Computed values

At the PBE0-D3(BJ) on r2SCAN+rVV10 geometries level, the reaction Si-C + HF → Si-F + H-C of one molecule with one Si-C bond in Si36N22C28H54 model of a-SiCN:H at 39 at% H (at one 1.91 Å bond picked as typical, with the attacked Si bonded to 1 N and 3 C, and the leaving C to 4 Si at angles of 99°, 102° and 108° to the bond) (remark: not checked against measurements; the glass is a bond-switching model) shows an energy of the unreacted molecule adjacent to the bond vs. the isolated molecule and guest-free glass of -0.30 eV.
At the rev-vdW-DF2 on r2SCAN+rVV10 geometries level, the reaction Si-CH3 + NH3 → Si-NH2 + CH4 of one molecule with one Si-CH3 bond in p-OSG (SiCOH) with 2 CH3 per 3 Si (cell composition Si27C18O45H54) (at one 1.84 Å bond picked for a low transition state, with the attacked Si bonded to 3 O and 1 C, and the leaving C to 3 H and 1 Si at angles of 109°, 112° and 112° to the bond) (remark: not checked against measurements; the glass is a bond-switching model) shows an energy of the unreacted molecule adjacent to the bond vs. the isolated molecule and guest-free glass of -0.24 eV.